Simulation summary

Within DFT-HSE06, Sr<sub>3</sub>SSe<sub>2</sub> (space group No. 164) (-0.5% [1-100] uniaxial strain) is found to have a min. optical phonon freq. at Γ (imag. as negative) of 77.91 cm^-1.
Within DFT-r2SCAN, Mg<sub>2</sub>Co<sub>3</sub>Ga (space group No. 166) (under biaxial strain of +2% in the (0001) plane, other dimensions fixed) is found to have a min. optical phonon freq. at Γ (imag. as negative) of 140.5 cm^-1.
LaPtGa<sub>3</sub> (space group No. 107) was studied in DFT-PBEsol, where its min. optical phonon freq. at Γ (imag. as negative) equals 64.84 cm^-1.
Ge2As2Te5 (space group P-3m1) (-2.25% uniaxial strain along [11-20]) was studied in DFT (LDA), where its min. optical phonon freq. at Γ (imag. as negative) equals -49.96 cm^-1.
Within DFT (LDA), PbWO<sub>3</sub> (space group No. 221) is found to have a min. optical phonon freq. at Γ (imag. as negative) of 63.02 cm^-1.
CaCuBiTe<sub>3</sub> (space group No. 11) was studied in DFT-PBEsol, where its min. optical phonon freq. at Γ (imag. as negative) equals 29.08 cm^-1.
AlBAs<sub>2</sub> (space group No. 160) was studied in CHGNet 0.3.0 (machine-learned potential), where its min. optical phonon freq. at Γ (imag. as negative) equals 71.05 cm^-1.
ZrGeTe (space group No. 129) was studied in DFT-HSE06, where its min. optical phonon freq. at Γ (imag. as negative) equals 85.88 cm^-1.
Within DFT-PBEsol, V<sub>5</sub>Si (space group No. 65) is found to have a min. optical phonon freq. at Γ (imag. as negative) of 136.5 cm^-1.
Within DFT-PBEsol, CaCdMgSi<sub>2</sub> (space group No. 119) is found to have a min. optical phonon freq. at Γ (imag. as negative) of 87.38 cm^-1.
Within DFT-PBEsol, ZrTiNbN<sub>3</sub> (space group No. 44) is found to have a min. optical phonon freq. at Γ (imag. as negative) of 119.2 cm^-1.
Within DFT-PBEsol, ordered LiCaBr<sub>0.5</sub>Cl<sub>2.5</sub> (space group No. 1) is found to have a min. optical phonon freq. at Γ (imag. as negative) of 65.60 cm^-1.
cubic BaZrO3 (space group Pm-3m) was studied in DFT-PBEsol, where its min. optical phonon freq. at Γ (imag. as negative) equals 88.81 cm^-1, its mean electronic dielectric constant ε<sub>∞</sub> equals 4.934, its n<sub>∞</sub> (orientational average) equals 2.221 and its Δn (n<sub>e</sub> − n<sub>o</sub>) equals 0.000. In experiments on it, the electronic permittivity is 4.
Within DFT-HSE06, ScHgZnAl (space group F-43m) is found to have a min. optical phonon freq. at Γ (imag. as negative) of 107.4 cm^-1.
Within DFT-PBEsol, RhAg<sub>5</sub> (space group No. 123) is found to have a min. optical phonon freq. at Γ (imag. as negative) of 58.07 cm^-1.
CoPdPt<sub>2</sub>N (space group No. 123) was studied in MACE-MPA-0 (machine-learned potential), where its min. optical phonon freq. at Γ (imag. as negative) equals -54.87 cm^-1.